AlHo4Se2 (Cmcm, #63), compare: mixture / BEEF-vdW against the same mixture relaxed again / BEEF-vdW energy relative to the mixture of competing phases: 55 meV/atom
Ba2TeCl2 (P-3m1, #164), compare: mixture / BEEF-vdW against the same mixture relaxed again / BEEF-vdW energy relative to the mixture of competing phases: 12 meV/atom
RuYB2 (Pnma, #62), compare: mixture / BEEF-vdW against the same mixture relaxed again / BEEF-vdW energy relative to the mixture of competing phases: -17 meV/atom
Y2O4 (C2/m, #12), compare: mixture / BEEF-vdW against the same mixture relaxed again / BEEF-vdW energy relative to the mixture of competing phases: 32 meV/atom